According to r2SCAN+rVV10 with HSE06 band edges, P21/c Ba3P14(010) on I4/mmm CaO2(001) has a ΔEv (film relative to the substrate) of 1.73 eV and a ΔEc (film relative to the substrate) of -0.950 eV.
According to r2SCAN+rVV10 with HSE06 band edges, P42/mnm FeF2(001) on Cmce Ba5Sb4(001) has a ΔEv (film relative to the substrate) of -1.75 eV and a ΔEc (film relative to the substrate) of 1.25 eV.